Computed values

cubic Al (111)/cubic Pt (111); r²SCAN+rVV10; work of separation: 5.39 J m⁻²; shortest interatomic distance across the interface: 2.53 angstrom; ΔΦ (film relative to the substrate): -1.77 eV
tetragonal Cu2TeCl in P4mm; r²SCAN+rVV10; atomic volume: 21.5 A^3/atom
tetragonal ZrGeO4 (001)/tetragonal Zr3GeO8 (001); r²SCAN+rVV10; work of separation: 3.13 J m⁻²; shortest interatomic distance across the interface: 2.17 angstrom; interface dipole potential: -0.120 eV
P4/mmm MnPd(110) on P31c Si3N4(10-10); r²SCAN+rVV10; shortest interatomic distance across the interface: 1.99 angstrom; interface dipole potential: -0.504 eV
interface between Re (0001) and Sr-ended SrHfO3 (101); r²SCAN+rVV10 with HSE06 band edges; ΦBn: 2.51 eV
cubic Pd16S7 (110)/cubic Nb3Sn (110); r²SCAN+rVV10; work of separation: 4.65 J m⁻²; shortest interatomic distance across the interface: 2.38 angstrom; ΔΦ (film relative to the substrate): 1.51 eV
amorphous SiO2 with a BeIr overlayer; DFT (r2SCAN) (remark: a learned potential made the glass); eWF: 4.31 eV; work function of the metal surface exposed by separating the interface: 4.42 eV; rigid work of separation: 1.72 J m⁻²
orthorhombic RuAs2 (010)/cubic AlP (110) junction; r²SCAN+rVV10 with HSE06 band edges; valence band offset of the film with respect to the substrate: 0.133 eV; conduction band offset of the film with respect to the substrate: -1.13 eV
interface between Pb (001) and B2O3 (01−11); r²SCAN+rVV10 (remark: this method failed a lab check: a work of adhesion's change between two substrates); work of separation: 0.220 J m⁻²; work of adhesion (capped at twice the metal surface energy): 0.216 J m⁻²; Young contact angle θY: 123 deg
rhombohedral Ba3V2O8 (0001)/orthorhombic TlAgTe (001); r²SCAN+rVV10; work of separation: 0.454 J m⁻²; shortest interatomic distance across the interface: 2.49 angstrom; interface dipole potential: -1.86 eV
LaRuSi in P4/nmm; DFT (r2SCAN); enthalpy of formation: -0.85 eV per atom
F-43m SiGe(110) on R-3 CaPdF6(01-12); r²SCAN+rVV10 with HSE06 band edges; valence band offset of the film with respect to the substrate: 3.69 eV; conduction band offset of the film with respect to the substrate: 0.266 eV